Simulation summary

1. trigonal Mg2Al2Se5 (P-3m1), P = 3 GPa: DD-RSH-CAM calculated band gap 2.69 eV
2. orthorhombic Sn4CSi3 (Amm2), (001) in-plane biaxial strain of -1%: OFR2 calculated band gap 0.00 eV
3. orthorhombic C8O4Te2 (Pnnm): vdW-DF3-opt1 calculated band gap 0.85 eV
4. Y12AlSn3 (P4/mmm): r²SCAN calculated band gap 0.00 eV
5. tetragonal SnPb4S2Te3 (I4mm): WC (remark: doubtful: the gap is so narrow that the bands may be crossed or inverted) calculated band gap 0.06 eV
6. cubic MgNi2O4 (Fd-3m): GGA-PBEsol calculated band gap 0.00 eV
7. monoclinic Ca3MgC6 (Pm): HSE calculated band gap 1.85 eV
8. CoSc2O (R-3m), -3% uniaxial strain along [0001], other dimensions held: HSEsol calculated band gap 0.00 eV